r2SCAN predicts that Ca2RuF8 (C2/m) has an absolute value of the nuclear quadrupole coupling constant of ruthenium of 173 MHz and a highest-frequency Ru NQR line of 51.9 MHz.
r²SCAN+U gives CuCo(SO4)2 (P21/c) an absolute value of the nuclear quadrupole coupling constant of cobalt of 94.0 MHz, a highest-frequency Co NQR line of 20.1 MHz, a V_zz(S) of -1.81 ×10²¹ V/m², an EFG asymmetry parameter η at the S site of 0.68, an absolute value of the nuclear quadrupole coupling constant of sulfur of 3.03 MHz and a highest-frequency S NQR line of 1.63 MHz.
r²SCAN+rVV10 gives Ca2GaSbP (P21/m) an absolute value of the nuclear quadrupole coupling constant of antimony of 192 MHz, a highest-frequency Sb NQR line of 55.9 MHz, a V_zz(P) of 5.74 ×10²¹ V/m² and an EFG asymmetry parameter η at the P site of 0.44.
r²SCAN+rVV10 gives Rb3LaBi2Te6 (C2/m) an absolute value of the nuclear quadrupole coupling constant of bismuth of 36.3 MHz and a highest-frequency Bi NQR line of 6.06 MHz.
r2SCAN predicts that YRhAs (Pnma) has an absolute value of the nuclear quadrupole coupling constant of arsenic of 41.5 MHz and a highest-frequency As NQR line of 23.2 MHz.
r2SCAN gives Y3GaN2 (P63/mmc) an absolute value of the nuclear quadrupole coupling constant of nitrogen of 0.103 MHz and a highest-frequency N NQR line of 0.077 MHz.
r2SCAN gives BaMg2PtAg (I4mm) an absolute value of the nuclear quadrupole coupling constant of magnesium of 5.81 MHz, a highest-frequency Mg NQR line of 1.72 MHz, a V_zz(Ag) of -10.6 ×10²¹ V/m² and an EFG asymmetry parameter η at the Ag site of 0.00.
r2SCAN predicts that BaAu9Bi2 (R-3m) has an absolute value of the nuclear quadrupole coupling constant of bismuth of 178 MHz and a highest-frequency Bi NQR line of 29.7 MHz.
r2SCAN gives Sr2MnNi3As4 (P-4m2) an absolute value of the nuclear quadrupole coupling constant of manganese of 10.1 MHz and a highest-frequency Mn NQR line of 3.03 MHz.
r2SCAN predicts that Ra2LaBiO6 (R-3) has an absolute value of the nuclear quadrupole coupling constant of oxygen of 4.73 MHz and a highest-frequency O NQR line of 1.42 MHz.
r2SCAN gives Sr2NiGa7 (P-4m2) an absolute value of the nuclear quadrupole coupling constant of nickel of 3.39 MHz and a highest-frequency Ni NQR line of 1.70 MHz.
r2SCAN gives Zr2Mn5B4 (Fmmm) an absolute value of the nuclear quadrupole coupling constant of boron of 1.31 MHz and a highest-frequency B NQR line of 0.738 MHz.
r²SCAN+rVV10 gives C8H9ClO2 (Pnma) an absolute value of the nuclear quadrupole coupling constant of chlorine of 68.2 MHz and a highest-frequency Cl NQR line of 34.1 MHz.
r2SCAN gives LaPd4Cu (Cmmm) an absolute value of the nuclear quadrupole coupling constant of copper of 20.9 MHz and a highest-frequency Cu NQR line of 11.6 MHz.
r²SCAN+rVV10 gives C20H20MnN2O8 (P-1) an absolute value of the nuclear quadrupole coupling constant of manganese of 12.3 MHz and a highest-frequency Mn NQR line of 3.51 MHz.
r2SCAN predicts that ZrNiPt2 (P4/mmm) has an absolute value of the nuclear quadrupole coupling constant of nickel of 9.11 MHz and a highest-frequency Ni NQR line of 4.56 MHz.